Computed values

According to PET-OMAD-S (machine-learned potential), ScHfP$_2$ (P4/mmm) has an elastic stiffness c44 of 44.32 GPa, a Poisson's ratio from the Hill-averaged bulk and shear moduli of 0.265, a polycrystalline longitudinal sound velocity of 5.772 km/s, a transverse wave speed c$_T$ in a polycrystalline solid of 3.262 km/s and a Θ$_D$ (elastic) of 415.2 K.